Computed values

## monoclinic Hf<sub>3</sub>Ni<sub>4</sub>Zn<sub>2</sub> (C2/m)
mBEEF results
mean density of states in a window of roughly ±0.2 eV centred on E<sub>F</sub>: 0.643 states/eV per atom

## LaCrH6 (R-3m)
DFT-r2SCAN results
remark: not the ground state
average electron effective mass: 0.47 mₑ

## monoclinic Be<sub>2</sub>Si<sub>2</sub>P<sub>3</sub>Bi (C2)
PET-OMAD-S (machine-learned potential) results
bulk modulus B: 81 GPa

## hexagonal CrGe<sub>2</sub> (P6<sub>2</sub>22)
optB88-vdW+SOC results
remark: doubtful: the gap is so narrow that the bands may be inverted
average electron effective mass: 2.32 mₑ